Calculated properties

crystal  space group  method  polycrystalline shear modulus in the Voigt-Reuss-Hill approximation [GPa]  Young's modulus E in the Hill approximation [GPa]  elastic tensor component C11 [GPa]  elastic tensor component C12 [GPa]  elastic tensor component C13 [GPa]  elastic tensor component C33 [GPa]
Al2GaLa2Ge  P-6m2, no. 187  SevenNet-0 (machine-learned potential)  21.44  57.91  106.1  64.66  47.22  71.50